With r²SCAN ΔSCF on r²SCAN+rVV10 geometries, we obtain for a Cl atom (bonded to B; accepting an H bond from O; one of 3 alike) of intact adsorbed BCl3 on (10-10)-oriented AlN whose outermost Al atoms each carry one OH and whose outermost N atoms each carry one H (areal coverage of 1.08 per square nanometer) (remark: not checked against measurements; the surface is metastable, as it has a lower form; a bond of the surface opens) a Cl 2p3/2 core-level shift (CLS) from the line of Cl bound to B in gas-phase BCl3 of -3.51 eV, an initial-state contribution to the Cl 2p3/2 core-level shift relative to Cl bonded to B in gas-phase BCl3 of -2.13 eV and a final-state effect on the Cl 2p3/2 core-electron binding energy shift from Cl bonded to B in gaseous BCl3 of -1.38 eV. Calculations on a Cl atom (in Cl3Ti; bonded to Ti, and to Hf of the surface) of the adsorbed product of the step TiCl3* → TiCl2* + Cl* (earlier: TiCl4 dissociates at its bond to Cl) on clean (-111) face of HfO2 in the monoclinic phase (areal coverage of 0.76 per square nanometer) with r²SCAN ΔSCF on r²SCAN+rVV10 geometries (remark: not checked against measurements; the product may have lower forms) yield a Cl 2p3/2 core-level shift (CLS) from the line of Cl bound to Ti in gas-phase TiCl4 of -1.43 eV, an initial-state contribution to the Cl 2p3/2 core-level shift relative to Cl bonded to Ti in gas-phase TiCl4 of -0.30 eV and a final-state effect on the Cl 2p3/2 core-electron binding energy shift from Cl bonded to Ti in gaseous TiCl4 of -1.13 eV. Calculations on a Cl atom (bonded to Hf, and to Si of the surface; one of 2 alike) of intact adsorbed HfCl4 on bare 4H-polytype SiC(11-20) (areal coverage of 0.93 per square nanometer) with r²SCAN ΔSCF on r²SCAN+rVV10 geometries (remark: not checked against measurements) yield a Cl 2p3/2 core-level shift (CLS) from the line of Cl bound to Hf in gas-phase HfCl4 of -0.84 eV, an initial-state contribution to the Cl 2p3/2 core-level shift relative to Cl bonded to Hf in gas-phase HfCl4 of 0.91 eV and a final-state effect on the Cl 2p3/2 core-electron binding energy shift from Cl bonded to Hf in gaseous HfCl4 of -1.75 eV. With HSE06 ΔSCF on r²SCAN+rVV10 geometries, we obtain for a Cl atom (in Cl3Si; bonded to Si; Cl-Si 2.07 Å; one of 2 alike) of the adsorbed product of the step Si2Cl6 → SiCl3* + SiCl3* (SiCl3 = trichlorosilyl) on bare wurtzite ZnO(10-10) (coverage 0.75 per nm²) (remark: not checked against measurements; the product may have lower forms) a Cl 2p3/2 core-level shift (CLS) from the line of Cl bound to Si in gas-phase Si2Cl6 of -1.94 eV.